## Mn2CoSn [F-43m, no. 216], chromium dopant on a manganese site (Cr_{Mn}) (next to 4 Mn and 4 Sn), 1 in 16
r2SCAN+rVV10 results
remark: doubtful: it includes the strain energy of another functional's geometry
substitutional energy: 0.53 eV

## kesterite-type Cu2ZnSnSe4, sodium dopant on a copper site (Na_{Cu}) (site 2 of 2), 1 in 10
r2SCAN meta-GGA results
substitutional energy: -1.32 eV

## BaH2TeO2F4(100) [Pmn21, no. 31], 16.4 Å film
r2SCAN+D3(BJ)-ATM results
E_surf: 0.30 J/m2

## KHS [R3m], (11-20) surface, 4.9 Å film
MACE-MPA-0 (machine-learned potential) results
E_surf: 0.24 J/m2

## Ba2Sr8Mg(100) [C2/m, no. 12], 8.3 Å film
GAM results
DOS near E_F (about ±0.2 eV): 1.510 states/eV per atom

## PdPS [Pbcn, no. 60], atomically thin sheet, 2 layers
r2SCAN+rVV10 results
electron affinity (EA): 4.65 eV

## Na4InBr5(100) [I4/m, no. 87], 14.4 Å film
HSE06 hybrid DFT results
average nearest-neighbor distance: 2.930 angstrom
vertical distance between the film's topmost and bottommost nuclei: 13.24 angstrom
minimum distance between any two atoms: 2.812 angstrom

## Li2CaBr4(110) [C2/m, no. 12], 16.2 Å film
PBEsol+D3(BJ) results
electron affinity (EA): 2.48 eV